DFT results

AlZnNb₄C₂ [P-6m2] by DFT-PBEsol (remark: doubtful) → ρ(300 K) 43.2 uOhm cm
Co₂IrTi [P4/mmm] by DFT (r2SCAN) → ρ(300 K) 16.2 uOhm cm
Zn₄Ag₂Rh [I4/mmm] by DFT-PBEsol → ρ(300 K) 17.7 uOhm cm
Cu₂PdSr [R-3m] by DFT (r2SCAN) → ρ(300 K) 9.2 uOhm cm
Ta3Nb2CN4 [P3m1] by DFT-PBEsol → ρ(300 K) 22.3 uOhm cm
LuLaP₂ [P4/mmm] by DFT-PBEsol (remark: doubtful) → ρ(300 K) 61.1 uOhm cm
CuAg₃ [P4/mmm] by DFT (r2SCAN) → ρ(300 K) 2.4 uOhm cm
Al₅Ga₃Sr₂ [P-4m2] by DFT-PBEsol → ρ(300 K) 22.5 uOhm cm